kesterite-type CZTSe, under 4.5 GPa pressure; evGW0@r2SCAN; calculated Eg 0.43 eV; vs experiment: Cu2ZnSnSe4 (tetragonal, I-4) at ambient pressure: band gap = 1.0 eV
Ba2Bi2O2S3 (C2/m), (100) in-plane biaxial strain of -2.25%, no out-of-plane cell relaxation; r2SCAN+D3(BJ); one-third of the trace of the high-frequency dielectric tensor 6.988; isotropically averaged refractive index n(λ → ∞) 2.643
silver copper tantalum telluride (Ag2CuTaTe4) (P-42m); PBEsol; C13 14.51 GPa; C33 52.38 GPa; C44 13.87 GPa; Poisson's ratio (Voigt–Reuss–Hill average) 0.267; longitudinal acoustic velocity (polycrystalline average) 2.558 km/s; polycrystalline transverse sound velocity 1.442 km/s
Ta2MoPd (P4/mmm); EAM (force field); volume 17.1 Å³/atom
ZnAlSiN3 (P21); HSEsol; lowest q = 0 optical phonon frequency ν_opt (minus sign if imaginary) 160.5 cm⁻¹
Sc3In2Al2N7 (R-3m); LDA (remark: doubtful: it includes the strain energy of another functional's geometry); E_f -1.38 eV per atom
Mg2STe (R3m); PET-MAD-S 1.6 (machine-learned potential); lowest q = 0 optical phonon frequency ν_opt (minus sign if imaginary) 33.39 cm⁻¹
PtAsO2F6 (Cmmm); r2SCAN+rVV10; E_f -1.18 eV per atom
V-Cr-Co-Al compound VCr2Co6Al3 (Immm); r2SCAN; magnetic moment 0.67 μB/atom
In2AlN2Sb (P3m1); HSE06 (remark: doubtful); near-Fermi-level density of states (DOS, window half-width ≈ 0.2 eV) 0.153 states/eV per atom
Ti-Nb-Zn compound Ti3Nb2Zn (Cmmm); r2SCAN; ρ_calc 6.553 g/cm^3; mean nearest-neighbor separation 2.726 angstrom; unit cell dimension a 4.567 angstrom; cell length b 13.03 angstrom; c lattice constant 3.362 angstrom; average distance from the Nb site to its 14 nearest neighbors 2.979 angstrom
NiIn2 (Fm-3m), on the lattice of AuIn2; r2SCAN-L; magnetic moment 0.00 μB/atom
M'-yttrium tantalate, (100)-plane biaxial strain: +2%; HSE06+BSE; Eb (lowest direct exciton) 1.080 eV; index of refraction n at a wavelength of 589 nm accounting for electron-hole attraction 2.177
Sc2AsSe (P4/mmm); PET-OMAD-S (machine-learned potential); E_f -1.61 eV per atom
MgCdZnTe2Se (C2); r2SCAN; volume 30.1 Å³/atom
Ir-Cu-Al compound Ir3CuAl4 (P4/mmm); PET-OMAD-S (machine-learned potential); lowest q = 0 optical phonon frequency ν_opt (minus sign if imaginary) 77.87 cm⁻¹
ScZnNiIn (F-43m); MACE-MPA-0 (machine-learned potential); lowest q = 0 optical phonon frequency ν_opt (minus sign if imaginary) 91.67 cm⁻¹
sodium gold fluoride (NaAuF6) (R-3); vdW-DF-C09; lowest q = 0 optical phonon frequency ν_opt (minus sign if imaginary) 101.1 cm⁻¹
cadmium tin arsenide (CdSn2As2) (R-3m); r2SCAN+rVV10; near-Fermi-level density of states (DOS, window half-width ≈ 0.2 eV) 0.262 states/eV per atom
KCuAl2Se4 (I-4); HSE06; lowest q = 0 optical phonon frequency ν_opt (minus sign if imaginary) 40.13 cm⁻¹
ordered K1.5Rb0.5SnAs2 (Cm); HSE06; Sn–neighbour distance averaged over the 4 closest atoms 2.633 angstrom
calcium gold antimonide (CaAuSb) (P63mc), under uniaxial strain of -2.4% in the [1-100] direction; r2SCAN; near-Fermi-level density of states (DOS, window half-width ≈ 0.2 eV) 0.073 states/eV per atom; strain energy Es 4.621 meV atom⁻¹; σ (uniaxial, tension positive) -2.455 GPa
magnesium molybdenum nickel carbide (MgMoNi2C) (P4/mmm); PBEsol; E_f 0.05 eV per atom
lanthanum iron fluoride (LaFeF6) (Fm-3m), (110)-plane biaxial strain: +1.6%; r2SCAN; maximum site-projected spin moment 4.199 μ_B; strain energy Es 3.574 meV atom⁻¹; mean in-plane normal stress in the tension-positive convention 1.805 GPa
Mg4SnSiO8 (F-43m); optB86b-vdW (remark: doubtful); harmonic mean of the directional hole effective masses 3.471 m₀
MgPbSSe (P4/mmm), using the MgCdSSe cell parameters; WC; near-Fermi-level density of states (DOS, window half-width ≈ 0.2 eV) 0.032 states/eV per atom
Ra2YMoO6 (Fm-3m), -0.75% biaxial strain in the (001) plane; HSE06; volume 14.9 Å³/atom
ZrCuGa2 (P4/nmm); PBEsol; calculated Eg 0.00 eV
Mo4ZnInC2 (P-6m2); r2SCAN; basal-plane ρe-ph at 300 K 19.91 μΩ cm; phonon-induced electrical resistivity in the c direction at 300 K 162.3 μΩ cm; electron-phonon coupling parameter 0.517; average distance an electron travels between collisions at 300 K 4.751 nm
Al3B2As5 (R3m), (10-10)-plane biaxial strain: -2.4%; HSE06; calculated Eg 1.03 eV
O (P42/mnm); HISS; calculated Eg 5.29 eV
Y-Rh-Pt-Au compound YRhPtAu (Pmmm); PBEsol (remark: without LO-TO splitting); highest Γ-point phonon frequency 200 cm⁻¹